Computed values

When a thin film exposing the (010) face of NaGaO2 (~7 Å thick) is calculated with r2SCAN, the VBM depth below vacuum is 6.05 eV.
We ran HSEsol on the (010) facet of In3Al2N3P2 (Cm) (5.4 Å thin film) and found that its VBM depth below vacuum is 5.52 eV.
We ran mTASK on the (110) facet of Ba2HgAsBi (Cmc21) (9.2 Å thin film) and found that its VBM depth below vacuum is 1.99 eV.
We ran SCAN+rVV10 on a neutral Se vacancy (site 1 of 4) in a sheet of Sn3GeS4Se4 (36-atom cell) and found that its VBM depth below vacuum is 5.87 eV.
We ran vdW-DF-C09 on the (110) facet of CdGeN2 (I-42d) (3.5 Å thin film) and found that its VBM depth below vacuum is 5.31 eV.
We ran WC on the (100) facet of Zn3Sb2 (P-1) (4.2 Å thin film) and found that its VBM depth below vacuum is 4.28 eV.
We ran r2SCAN on the (11-20) facet of Th2N2Se (P-3m1) (8.0 Å thin film) and found that its VBM depth below vacuum is 4.06 eV.
We ran r2SCAN on a sheet of LiYI4 (P2/m) (1 layer) and found that its VBM depth below vacuum is 6.65 eV.
We ran r2SCAN+D3(BJ) on the (11-20) facet of delafossite ScAgO2 (6.4 Å thin film) and found that its VBM depth below vacuum is 4.95 eV.
When the (100) facet of Mg2Cd3Se2Te3 (I-4m2) (4.5 Å thin film) is calculated with r2SCAN+D4, the VBM depth below vacuum is 5.90 eV.
When the (10-11) facet of SrTa2O6 (P-31m) (10.4 Å thin film) is calculated with PBEsol, the VBM depth below vacuum is 7.18 eV.
We ran TASK on the (001) facet of Sr2NbN3 (C2/c) (6.2 Å thin film) and found that its VBM depth below vacuum is 3.51 eV.
When the (010) surface of In3Al2P4As (Imm2) (8.1 Å film) is calculated with PBEsol, the VBM depth below vacuum is 5.21 eV.
When the (11-20) surface of Cd5S3Te2 (R3m) (6.4 Å film) is calculated with r2SCAN, the VBM depth below vacuum is 5.78 eV.
When the (010) facet of Cd3SSeTe (Cc) (7.5 Å thin film) is calculated with PBEsol, the VBM depth below vacuum is 5.57 eV.
When a two-dimensional (2D) nanosheet of Ga8Te3Se5 (Cm) (1L nanosheet) is calculated with LDA (remark: doubtful), the VBM depth below vacuum is 5.63 eV.
We ran PBEsol on the (100) facet of RaSr2F6 (I4/mmm) (4.2 Å thin film) and found that its VBM depth below vacuum is 6.84 eV.
When a two-dimensional (2D) nanosheet of ScSbSe2Te is calculated with PBEsol (remark: doubtful), the VBM depth below vacuum is 4.79 eV.
We ran r2SCAN on the (11-20) facet of In3GaAsSb3 (R3m) (6.7 Å thin film) and found that its VBM depth below vacuum is 4.88 eV.
When the (100) surface of MgZn2Te3 (I-4m2) (4.4 Å film) is calculated with WC, the VBM depth below vacuum is 5.58 eV.
We ran PBEsol on the (100) surface of Y3Sc2InN6 (C2/m) (15.0 Å film) and found that its VBM depth below vacuum is 3.19 eV.
We ran r2SCAN on the (010) facet of CdZn4S2Te3 (Cm) (8.3 Å thin film) and found that its VBM depth below vacuum is 5.79 eV.
We ran WC on the (010) facet of CsVCl6 (C2/m) (17.2 Å thin film) and found that its VBM depth below vacuum is 6.90 eV.
When a two-dimensional (2D) nanosheet of Sn4GeS5Se5 is calculated with r2SCAN+rVV10 (remark: doubtful), the VBM depth below vacuum is 6.62 eV.
When the (001) facet of TiSiO4 (P-421m) (17.1 Å thin film) is calculated with revTPSS, the VBM depth below vacuum is 4.97 eV.
When the (100) facet of KHS (Cmcm) (9.3 Å thin film) is calculated with mTASK, the VBM depth below vacuum is 4.70 eV.
When the (11-20) facet of Ge5SSe3Te (R3m) (4.0 Å thin film) is calculated with r2SCAN, the VBM depth below vacuum is 5.11 eV.
When the (110) facet of TiSnS4 (Imma) (7.5 Å thin film) is calculated with HSE06, the VBM depth below vacuum is 6.69 eV.
When the (100) facet of Tl2HgSnTe4 (I-42m) (16.8 Å thin film) is calculated with r2SCAN, the VBM depth below vacuum is 5.41 eV.
When the (001) facet of IrAsTe (P213) (6.2 Å thin film) is calculated with BLYP, the VBM depth below vacuum is 4.50 eV.
When the (100) facet of Cd5S4Te (I-4m2) (4.2 Å thin film) is calculated with HSE12, the VBM depth below vacuum is 5.93 eV.
We ran HISS on the (100) surface of K2CdSnS4 (I-4) (14.5 Å film) and found that its VBM depth below vacuum is 6.79 eV.